First-principles data

1. Hf4ZnGaN2 (space group No. 187): GGA-PBEsol phonon-limited resistivity at 300 K 41 μΩ cm
2. InAl2As2Sb (space group No. 6): r2SCAN0 theoretical smallest direct gap 1.787 eV
3. Nb2WAu2 (space group No. 139): r²SCAN resistivity times mean free path, ρλ (along c) 14.97 10⁻¹⁶ Ω m²
4. TiNiCuAl (space group No. 216), under 12 GPa pressure: EAM (force field) lowest optical phonon at the zone centre (negative if imaginary) 197.9 cm⁻¹